Simulation summary

1. amorphous In-Ga oxide (In:Ga = 2:1), O atom (bonded to 4 In; 3.34 Å from the defect) at an O vacancy (charge 0; the missing O was bonded to 3 In; nearest metals In at 1.6 Å, In at 1.9 Å, In at 2.3 Å, In at 3.3 Å and In at 3.5 Å): LAK on r2SCAN geometries (remark: such values missed their lab check; a learned potential made the glass) ¹⁷O C_Q 2.39 MHz
2. *CH₃CH₂CH₂ → *CH₃CHCH₂ + *H on Ni₂Al₃(101̄1) (Al-terminated): r2SCAN+rVV10//rev-vdW-DF2 (remark: the same calculation in rev-vdW-DF2 missed its lab check) intrinsic activation energy of the surface step, from the adsorbed reactant 1.13 eV
3. the reaction Si3H8* → SiH3SiH2SiH2* + H* on Si-terminated C54-TiSi2(111) precovered with 15.4 F per nm², 1.36 nm² cell: harmonic transition-state theory on RPBE//rev-vdW-DF2 (remark: the layer has a lower arrangement that the search missed; the surface itself rearranges; counts from the reactant's rearranged layer; may include a further rebuilding of the surface) log10(reaction probability per collision from the gas) at 300 °C, site blocking by the layer ignored -26.2
4. Si0.5Ge0.5(100)-(2×1), with one H on each dimer atom, etch step (*Ge)2(*SiH)Ge• + ClF3(g) → (*Ge)2(*SiH)GeF + ClF2(g) (the dangling bond taking F from ClF3), 1.22 nm² cell: r2SCAN+rVV10 (remark: this method missed its lab check on barriers; no saddle was found; one random arrangement of the alloy; semilocal DFT tends to lower or remove radicals' barriers) E_a from the start of the path 0.00 eV
5. 4H-SiC [P6₃mc, #186], Ti on the Si site next to a native C interstitial (Ti_Si–Cᵢ), 4H polytype, charge -1, spin 1/2, on the quasi-cubic site of Si, about Cs symmetry, nucleus: C with 4 Si at 1.83 to 1.90 Å, 2.61 Å from the atom with the most spin, mean of 2 alike: HSE06 A(¹³C) principal value (smallest in magnitude) 21.4 MHz, A(¹³C) principal value (second largest in magnitude) 21.7 MHz, largest-magnitude principal value of the ¹³C hyperfine tensor 28.5 MHz, part of the ¹³C hyperfine constant a_iso due to core-electron spin polarization -1.60 MHz
6. amorphous phase of In-Ga-Zn-O with 3:1:2 cation stoichiometry, O atom (neighbours Zn at 1.95 Å (which has 4 O), Zn at 2.14 Å (4 O), In at 2.16 Å (5 O), In at 2.25 Å (5 O); 2.63 Å from the defect) at an O vacancy (charge 0; the missing O was bonded to 1 In and 3 Zn; nearest metals In at 1.7 Å, Zn at 2.0 Å, Zn at 2.3 Å, Zn at 2.5 Å and Zn at 3.4 Å), 1 eV broadening, energies calibrated against the measured ZnO peak: LAK with a full core hole on r2SCAN geometries (remark: not checked against measurements; a learned potential made the glass; it may ionize in a larger cell) σ_peak (O K-edge absorption, 1st of 3 peaks) 0.89 Mb, X-ray absorption cross-section σ at the 2nd of 3 O K-edge peaks 0.75 Mb, maximum cross-section of the 3rd of 3 peaks in the O K-edge absorption spectrum 0.56 Mb
7. gas-phase dissociative ionization e⁻ + Pt(C2Me2)(CO)2 → Pt(C2Me2)(CO) + CO⁺ + 2 e⁻, C2Me2: 2-butyne: ωB97M-V//ωB97X-D3(BJ) (remark: not checked against measurements) thermochemical threshold at 0 K 15.51 eV
8. pristine Ru(0001), C atom (bonded to H, O and 2 C; C-O 1.43 Å, C-C 1.51 to 1.52 Å; one of 3 alike) of intact adsorbed Hf(OiPr)4, adsorbate coverage of 0.63 per nm²: r2SCAN ΔSCF on r2SCAN+rVV10 geometries (remark: its lab check passed, but had no case like this) C 1s BE (vs. E_F, one-point calibration to experiment) 286.28 eV
9. BAs (F-43m) with Be on 6.25% of the B sites (2.3×10²¹ cm⁻³), periodic array of neutral dopants, at the undoped r2SCAN lattice: r2SCAN (remark: the same calculation in HSE06 missed its lab check) SOC-induced change in optical effective mass (undoped host, rigid bands, same hole concentration) 6 %
10. 2H-WS₂ [P6₃/mmc, #194], vacancy on the S sublattice (VS), total magnetic moment 0 μB for q = 0 and 1 μB for q = -1: HSE06 acceptor level (0/-) above E_v 1.07 eV, acceptor level (0/-) below E_c 0.44 eV
11. Ge(100)-(2×1), with one Br on each dimer atom, etch step H(g) → H (on the site's neighbour Ge), with the surface's Ge-Ge parted (the first reaction of H• near the Ge-Ge back bond of (*Ge)2(*GeBr)GeBr), 1.28 nm² cell: transition-state theory on RPBE//r2SCAN+rVV10 (remark: r2SCAN+rVV10 missed its lab check on barriers; a lower path may exist; another bond may react more easily; semilocal DFT tends to lower or remove radicals' barriers; the saddle may be that of another motion) log10 of the elementary-step rate per free surface site in s⁻¹ from the gas at p = 1 Torr and T = 25 °C 1.4, log10 of the elementary-step rate per free surface site in s⁻¹ from the gas at p = 1 Torr and T = 250 °C 3.1, log10 of the elementary-step rate per free surface site in s⁻¹ from the gas at p = 1 Torr and T = 600 °C 4.0
12. LaF3(0001), ligand transfer F* + HI → I* + HF, which hands I to a top La atom (originally bonded to 9 F), 1.33 nm² cell: ωB97M-V//r2SCAN+rVV10 (remark: not checked against measurements; other bonds change too) adsorption energy before reaction (negative if bound) -0.28 eV, overall reaction energy, separated reactants to separated products -0.23 eV, reaction energy before product desorption, relative to the separated reactants -0.72 eV, desorption energy of the volatile product 0.49 eV
13. gallium zinc oxide (amorphous, 1 Ga per 1 Zn), O atom (of a hydroxyl; neighbours Ga at 1.88 Å (which has 5 O), Zn at 2.02 Å (4 O); H at 0.994 Å; 0.99 Å from the defect) at interstitial H (charge +1; as a hydroxyl; nearest metals Zn at 2.2 Å, Ga at 2.3 Å, Zn at 2.4 Å, Zn at 2.6 Å and Ga at 2.6 Å): r2SCAN with a full core hole (remark: such values missed their lab check; a learned potential made the glass) ΔE_onset (O K-edge XAS, relative to the same atom without the defect) 1.80 eV, E_centroid(with defect) − E_centroid(without defect) for the same atom's O K-edge absorption 0.81 eV
14. cubic Ba1 F2 [Fm3̄m, #225], cubic fluorite phase, [111] tensile loading, zero lateral and shear stresses: r2SCAN separation of the barium–fluorine neighbours most extended by the load at 12.5% applied tensile strain 2.989 angstrom, separation of the barium–fluorine neighbours most extended by the load at 15% applied tensile strain 3.073 angstrom, separation of the barium–fluorine neighbours most extended by the load at 17.5% applied tensile strain 3.164 angstrom, separation of the barium–fluorine neighbours most extended by the load at 20% applied tensile strain 3.257 angstrom
15. vapor-phase conversion of RhCl(CO)₂ into RhH(SH)Cl(CO)₂ via H₂S oxidative addition: ωB97X-D3(BJ) S···H separation in the product after cleavage of this bond 2.80 angstrom, S–H Mayer bond order in the product (broken bond) 0.04, interatomic distance R(Rh-S) of the newly created bond in the product 2.27 angstrom, Mayer bond order of the new Rh-S bond in the product 1.04, interatomic distance R(Rh-H) of the newly created bond in the product 1.50 angstrom, Mayer bond order of the new Rh-H bond in the product 0.91
16. amorphous In-Ga-Zn oxide (In:Ga:Zn = 1:4:1), Zn atom (bonded to 5 O; 2.54 Å from the defect) at interstitial H (charge +1; as a hydroxyl; nearest metals Zn at 2.5 Å, Ga at 2.5 Å, Ga at 2.6 Å, Zn at 2.6 Å and Ga at 2.7 Å): r2SCAN (remark: such values missed their lab check; a learned potential made the glass; the sign means little, as η is near 1) C_Q (e²qQ/h) of ⁶⁷Zn -20.0 MHz, EFG asymmetry parameter η 0.95